At the PBE level, Al₂AsSb (Ima2) (remark: doubtful: it includes the strain energy of another functional's geometry) shows an energy relative to the P-4m2 order of 3.022 meV/atom. At the PBE level, AlInSb2 (R3m) (remark: doubtful: it includes the strain energy of another functional's geometry) shows an energy relative to the P-4m2 order of 7.072 meV/atom. At the r2SCAN+D4 level, InGaSb₂ (F-43m) (remark: doubtful: it includes the strain energy of another functional's geometry) shows an energy relative to the P-4m2 order of 6.911 meV/atom.